Simulation summary

We ran r2SCAN on Li3MnS6Y2 [P-1] and found that its ΔEf is -1.76 eV/atom.
When K2ZnAt4O12·2H2O [C2] is calculated with r2SCAN, the ΔEf is -0.89 eV/atom.
When CsH6Li2N3 [Cmcm] is calculated with r²SCAN+rVV10, the ΔEf is -0.56 eV/atom.
We ran r²SCAN+rVV10 on Hf2InTe4 [P2/m] and found that its ΔEf is -0.77 eV/atom.